First-principles data

At the DFT-PBEsol level, Ar impurity at the Σ7 (21-30)[0001] symmetric tilt grain boundary in hexagonal close-packed Ru (solute concentration at the boundary of 1 atom/0.61 nm²) (remark: only its sign in r2SCAN was checked against measurements; the host has moments that may be an artifact) shows a Rice-Wang change in the work of separation per solute atom (negative if embrittling) (solute left where the cleavage finds it) of -4.68 eV.

At the DFT-PBEsol level, monoclinic P21/c ZrO2 with 3.12% Sr substitution on the cation sublattice and, on the O sublattice, 1.56% charge-compensating plus 1.56% uncompensated vacancies (fully relaxed, single Zr31SrO62 SQS) (remark: not checked against measurements) shows a mean static permittivity (at fixed strain) of 20.9, a mean optical permittivity of 5.56, a lowest principal static permittivity (at fixed strain) of 17.1, a middle principal static permittivity (at fixed strain) of 21.9 and a highest principal static permittivity (at fixed strain) of 23.7.

At the r2SCAN+rVV10 level, ZrO2 in the polar orthorhombic phase (space group Pca2_1, No. 29) with uncompensated V_O on 1.56% of O sites ((001) film at 0% biaxial strain (Zr32O63 cell), uniform switching through the Pbcm phase, oxygen moving across the cation layers) shows a volume per cation site (at the transition state) of 32.82 Å³ and a calculated band gap (at the transition state) of 2.0 eV.

According to LAK on r2SCAN geometries, a Zn atom (bonded to 4 O; 3.15 Å from the defect) at an O vacancy (charge 0; the missing O was bonded to 1 In and 3 Zn; nearest metals Zn at 1.5 Å, Zn at 2.0 Å, Zn at 2.4 Å, In at 2.5 Å and Zn at 3.1 Å) in amorphous In-Zn oxide (In:Zn = 1:5) (remark: such values missed their lab check; a learned potential made the glass) has a quadrupole coupling C_Q of ⁶⁷Zn of 33.4 MHz.

At the r2SCAN ΔSCF level, an In atom (with a share of the trapped electrons; neighbours O at 2.14, 2.20, 2.31 and 2.34 Å; nearest metal Zn at 2.75 Å; 1.69 Å from the defect) at an O vacancy with one H 4.3 Å away (charge -1; as H on metal; the missing O was bonded to 2 In and 2 Zn; the metals nearest to the vacant site are In at 1.7 Å, Zn at 1.9 Å, Zn at 2.0 Å, Zn at 2.6 Å and Zn at 3.3 Å) in amorphous mixed oxide of indium, gallium and zinc in the atomic proportions 1:1:2 (remark: not checked against measurements; a learned potential made the glass; it may ionize in a larger cell; metals trap two of the electrons, and in HSE06 such forms are almost never as stable as charge +1; includes a lasting rearrangement of the glass; without the cell's charged background, about 0.2 eV higher per unit of positive charge) shows a core-level In 3d binding-energy shift (relative to its element's mean in the defect-free film) of -0.21 eV.

According to r2SCAN on HSE06 geometries, the Be_Ga–Li_i complex in beta-Ga2O3 (q = +1, S = 1/2, 4-fold coordinated Ga site with a mean O–Ga distance of 1.84 Å, approximate Cs symmetry) has a net spin on all the Be atoms of 0.00 electrons, a net spin on all the Ga atoms of -0.02 electrons, a net spin on all the Li atoms of 0.00 electrons and a net spin on all the O atoms of 1.03 electrons.

At the r2SCAN ΔSCF on r2SCAN+rVV10 geometries level, a C atom (bonded to H and 2 C, and to W of the surface; one of 2 alike) of intact adsorbed Pt(MeCp)Me3 on bare W(110) (coverage 0.88 per nm²) (remark: its lab check passed, but had no case like this; partly dissociated, with a bond stretched by over 18%; at best metastable, as a reacted form is lower) shows a core-level C 1s binding energy (from the Fermi level, calibrated to one measured line) of 283.64 eV.

At the harmonic transition-state theory on r2SCAN+rVV10//rev-vdW-DF2 level, the elementary step CHNH* → HCN* + H* on D0₂₃-type ZrAl3(110) with Al termination (remark: the same calculation in rev-vdW-DF2 missed its lab check on barriers) shows a log10 of the forward rate constant in s⁻¹ (200 °C) of 1.1, a log10 of the forward rate constant in s⁻¹ (300 °C) of 3.3, a log10 of the forward rate constant in s⁻¹ (400 °C) of 4.8 and a log10 of the backward rate constant in s⁻¹ (300 °C, per site at unit coverages) of 3.4.

At the r2SCAN+rVV10 level, monoclinic (P21/c) HfO2 with Be on 3.12% of the cation sites and compensating vacancies on 1.56% of the O sites (clamped to the polar phase's (111) plane at +2% biaxial strain, in its own lowest orientation, one quasi-random Hf31BeO63 cell) shows a mean Bader charge of O of -1.36 e.

According to PBEsol on HSE06 geometries, an O vacancy with added 2 H (charge 0; 0.8 Å into the amorphous Al2O3 from the interface; nearest its centre are H at 0.7 Å, H at 1.2 Å and Al at 1.7 Å) in a stack of amorphous Al2O3 on amorphous SiO2 (remark: atoms' shifts narrowly missed their lab check; one small model of the interface) has an initial-state Si 2p binding-energy shift caused by the defect (one atom 2.9 Å from the defect's centre) of 0.07 eV, an initial-state Al 2p binding-energy shift caused by the defect (one atom 2.9 Å from the defect's centre) of -0.03 eV, an initial-state O 1s binding-energy shift caused by the defect (mean over 2 atoms 3.0 Å from the defect's centre) of 0.42 eV, an initial-state O 1s binding-energy shift caused by the defect (one atom 3.1 Å from the defect's centre, the lower in value of 2 sorts there) of 0.12 eV, an initial-state O 1s binding-energy shift caused by the defect (one atom 3.1 Å from the defect's centre, the higher in value of 2 sorts there) of 0.33 eV and an initial-state O 1s binding-energy shift caused by the defect (one atom 3.3 Å from the defect's centre) of -0.13 eV.

At the DFT-PBEsol level, interstitial B at the (112)[1-10] symmetric tilt grain boundary in C11b MoSi2 (one solute atom per 0.82 nm²) (remark: not checked against measurements) shows a segregation energy from an interstitial site in bulk MoSi2 (negative if bound) (most stable site) of -1.48 eV.

At the G0W0@ωB97X-D3(BJ)//ωB97X-D3(BJ) level, gaseous AsMe2(tBu) (name: (tert-butyl)dimethylarsine) shows a binding energy of occupied level 7 (counted from the highest, with levels of like energy grouped) of 13.9 eV, a binding energy of occupied level 8 (counted from the highest, with levels of like energy grouped) of 14.1 eV, a binding energy of occupied level 9 (counted from the highest, with levels of like energy grouped) of 14.7 eV, a binding energy of occupied level 10 (counted from the highest, with levels of like energy grouped) of 15.1 eV, a binding energy of occupied level 11 (counted from the highest, with levels of like energy grouped) of 15.4 eV and a binding energy of occupied level 12 (counted from the highest, with levels of like energy grouped) of 17.0 eV.

At the DFT-r2SCAN level, Co substituting for Al at the coincidence θ-CuAl2–TaN interface (Al-terminated CuAl2(001), Ta-terminated WC-type TaN(0001)) (1 solute per 1.08 nm², 3:15 surface unit cell match, twist angle 15°, TaN strain 0.1% and -3.7%) (remark: not checked against measurements; an idealized interface, with no sites tried inside the TaN; a lower, rearranged form isn't counted) shows a segregation energy from a substitutional site in bulk CuAl2 (negative if bound) (most stable site) of -0.78 eV.

According to optB88-vdW//rev-vdW-DF2, H abstraction from HCOOH* forming COOH* and H* on Rh(111) functionalized with 1.9 acac per nm² (1.57 nm² cell, acac: acetylacetonate) (remark: the same calculation in rev-vdW-DF2 missed its lab check on clean surfaces' barriers) has an activation barrier from the adsorbed reactant of 0.49 eV and a reverse activation barrier from the separately adsorbed products of 1.18 eV.

According to rev-vdW-DF2, Ir(C5H7O2)(CO)2 adsorbed on Ir(211) with 2.2 preadsorbed B per nm² (1.82 nm² cell, acac: acetylacetonate) (remark: this method missed its lab check on clean surfaces; it binds differently on the clean surface) has a change in adsorption energy from the clean surface (positive if weaker) of 0.83 eV.

At the r2SCAN+rVV10 level, the reaction OMe* → H2C=O* + H* (ligand's decomposition on a metal; following MeOH → OMe* + H) on adsorbate-free Co(0001) (0.84 nm² slab cell) (remark: not checked against measurements) shows a reaction energy of 0.60 eV and a reaction energy (to the product, at the best site found) of 0.45 eV.

According to DFT-r2SCAN, Ag [Fm-3m] ([211] tensile deformation with full transverse and shear relaxation) has a lowest phonon frequency (over a small supercell's wavevectors without the translations, negative if imaginary, at 5% tensile strain) of 1.48 THz and a lowest phonon frequency (over a small supercell's wavevectors without the translations, negative if imaginary, at 7.5% tensile strain) of 1.15 THz.

According to HSE06 ΔSCF on r2SCAN+rVV10 geometries, a surface Hf atom (bonded to 6 O, and to F of the adsorbate; 1.9 Å below the adsorbate-free surface's top heavy atom) beside intact adsorbed CH2F2 on hydroxylated (-111) face of monoclinic-phase HfO2 bearing 2.3 terminal and 2.3 bridging OH groups per square nanometer (surface concentration Γ = 0.76 nm⁻²) (remark: its lab check passed, but had no case like this; less sure for a transition metal in a compound) has a core-level Hf 4f7/2 binding-energy shift (relative to the substrate's own line) of 0.25 eV.

At the PBEsol on rescaled r2SCAN geometries level, B bound to the Ta vacancy in Ta2N [P-31m] (B with 5 Ta and 2 N neighbors) (remark: not checked against measurements; the lowest interstitial has a host atom off its site, which may take a high barrier to reach; in the undisturbed crystal it would dissolve less, bind to vacancies more strongly and perhaps move faster; a site further from the vacancy may bind it more) shows a binding energy of interstitial B to the vacancy (positive if they attract, without zero-point energy) of 0.05 eV and a binding energy of interstitial B to the vacancy (positive if they attract, with zero-point energy from r2SCAN) of 0.07 eV.

At the LAK with a full core hole on r2SCAN geometries level, a hydroxyl's O at interstitial H (charge +1) in amorphous mixed oxide of indium, gallium and zinc in the atomic proportions 2:2:1 (remark: such values missed their lab check; a learned potential made the glass; some sites include a lasting rearrangement of the glass) shows a shift of the onset of the O K-edge absorption (relative to the same atom without the defect, mean over the 3 sites where it's bonded to 2 In and 1 Ga) of 2.09 eV, a shift of the onset of the O K-edge absorption (relative to the same atom without the defect, mean over the 4 sites where it's bonded to 2 In and 1 Zn) of 2.16 eV, a shift of the onset of the O K-edge absorption (relative to the same atom without the defect, mean over the 4 sites where it's bonded to 3 In) of 1.93 eV, a shift of the onset of the O K-edge absorption (relative to the same atom without the defect, mean over the 5 sites where it's bonded to 1 In and 1 Ga) of 1.34 eV, a shift of the onset of the O K-edge absorption (relative to the same atom without the defect, mean over the 4 sites where it's bonded to 1 In, 1 Ga and 1 Zn) of 2.04 eV and a shift of the onset of the O K-edge absorption (relative to the same atom without the defect, mean over the 3 sites where it's bonded to 1 In and 1 Zn) of 1.84 eV.

At the ωB97X-D3(BJ) level, an intermediate in the gas-phase formation of ScHBr2 and SiHBrCl2 from ScBr3 and SiH2Cl2 via ligand exchange (S = 0, new bonds formed and old bonds not yet broken) shows a Sc-Br distance (bond that the reaction breaks) of 2.65 Å, a Sc-Br Mayer bond order (bond that the reaction breaks) of 0.54, a Si-H distance (bond that the reaction breaks) of 1.56 Å, a Si-H Mayer bond order (bond that the reaction breaks) of 0.65, a Sc-H distance (bond that the reaction forms) of 1.99 Å and a Sc-H Mayer bond order (bond that the reaction forms) of 0.26.

According to HSE06 on r2SCAN geometries, substitutionally Ga-doped Zn2SnO4 (P4122) (12.5% of Zn sites, 3.1×10²¹ cm⁻³) (periodic supercell, dopant charge state q = 0, site next to 6 O, undoped r2SCAN cell parameters, site point group 2, SOC not included) (remark: not checked against measurements; another form is close in energy, and other methods may prefer it) has a Fermi level above the conduction band edge of 2.045 eV.

At the r2SCAN+rVV10 on rev-vdW-DF2 geometries level, an ordered monolayer of the alcohol C8H18O (R-OH → RO* + H*, R = octyl, H* on a surface anion) on bare wurtzite ZnO(10-10) (4.47 molecules per nm², 3 per cell) (remark: not checked against measurements; protons moved, so the layer isn't quite the equation's product) shows a reaction energy per molecule (from the uncoated surface and the gas, negative if favourable) of -2.07 eV.

At the PBE0-D3(BJ)//ωB97X-D3(BJ) level, the gas-phase protolysis SiHI2N(CH3)2 + HI → SiI3N(CH3)2 + H2 shows a reaction enthalpy at 298 K of -64.3 kJ/mol.

At the rev-vdW-DF2 level, the band of the C-C stretch of CH2 bonded to C and Ru (mixed with the C-C stretch of CH3 bonded to C; one mode per cell) at the reacting site after the step Ru(dmbd)(CO)3 → Ru(dmbd)(CO)2* + CO* (dmbd = 2,3-dimethylbutadiene) on clean (111) surface of aluminum (lateral cell size 1.1 nm²) (remark: the product may have lower forms) shows a mean length of the stretching bonds of 1.436 Å.

At the r2SCAN ΔSCF on r2SCAN+rVV10 geometries level, an N atom (bonded to 2 C and Hf, and to Ta of the surface; N-C 1.47 to 1.49 Å, N-Hf 2.28 Å, N-surface Ta 2.32 Å; one of 2 alike) of intact adsorbed Hf(NEtMe)4 on distorted, bare (100) slab of cubic TaN (surface concentration Γ = 0.65 nm⁻²) (remark: not checked against measurements; the thin slab distorts; the surface is metastable, as it has a lower form; the slab is probably too thin, so it may be 0.4 eV off) shows an initial-state part of the N 1s shift (relative to N bonded to 2 C and Hf in gaseous Hf(NEtMe)4, after adding the adsorbate-free surface's work function) of 1.58 eV.

At the DD-PBE0 on HSE06 geometries level, the Cd_Zr defect in baddeleyite (ZrO2) (q = -1, S = 1/2, approximately C1 symmetry) (remark: this charge is never the stable one) shows a net spin on all the Cd atoms of 0.02 electrons, a net spin on all the O atoms of 1.01 electrons and a net spin on all the Zr atoms of -0.03 electrons.

At the HISS level, the N_Ge–Sn_Ge complex in diamond-cubic Ge (μ_tot(q = +1) = 0 μB, μ_tot(q = 0) = 1 μB) shows a mass-weighted displacement ΔQ between the charge states (+1/0) of 0.90 amu^½ Å and a largest displacement of an atom between the charge states (+1/0) of 0.02 Å.

According to rev-vdW-DF2//r2SCAN+rVV10, the reaction N-SiH2(NHtBu)* + H → N-SiH(NHtBu)* + H2 (hydrogen abstraction by a radical; following N-H* + SiH2(NHtBu)2 → N-SiH2(NHtBu)* + tBuNH2; the grafted Si is bonded to one NH of the surface) on β-Si3N4(0001) with 6.0 NH2 and 6.0 NH per nm² (1.50 nm² cell) (remark: not checked against measurements; no other adsorption site was searched) has an adsorption energy before reaction (negative if bound) of -0.16 eV.

According to r2SCAN-D4/SMD//B3LYP-D4 with no outer waters and a literature proton hydration energy, the dissociation of aqueous [Pd(C2H7NO)(H2O)2]²⁺ into [Pd(C2H6NO)(H2O)2]⁺ and H⁺ (ligand, in any protonation state: ethanolamine) (remark: the same calculation in ωB97M-V/SMD missed its lab check; the method's mean absolute error on like measurements is 4.0 log units) has a pKa at 25 °C of -1.2.

At the r2SCAN+rVV10 + harmonic transition-state theory on rescaled rev-vdW-DF2 geometries and vibrations level, Cl migration (inward) at Al3Ta(110) (Al termination) (1.4 Cl atoms/nm², from the most stable surface site to the most stable site 2.15–5 Å below the surface) (remark: not checked against measurements; rough, as the saddle is mainly a motion of other atoms; the saddle leads to a state with a displaced host atom) shows a log10 of the rate constant in s⁻¹ (200 °C) of -69.3, a log10 of the rate constant in s⁻¹ (300 °C) of -55.1 and a log10 of the rate constant in s⁻¹ (400 °C) of -45.1.

According to B3LYP-D4/C-PCM, the second transition state in Si-N bond breaking of SiF3-NHSi(CH3)3 (a SiCN cluster) by H3O⁺-driven acid hydrolysis in water (3 further explicit waters, etchant at 1 mol/L, associative path; at this point: H transfer) has a Si-N distance (bond to the leaving group) of 1.758 Å and a magnitude of the imaginary frequency of 898 cm-1.